{"formula": "reaction Ni(dmap)2* → Ni(dmap)* + dmap* on Ni/Si-terminated NiSi(111)", "case": "dmap: 1-dimethylamino-2-propoxide", "xc": "RPBE//rev-vdW-DF2", "remark": "this method puts whole depositions too far uphill", "reaction energy at infinite separation of the adsorbed species [eV]": -1.03}